DFT results

r2SCAN predicts that Zr3Ag4 (#139) has a maximum spin moment within an atomic sphere of 0.32 μB.

r2SCAN predicts that HfV3C2As2 (#156) has a calculated band gap including spin-orbit coupling of 0.00 eV.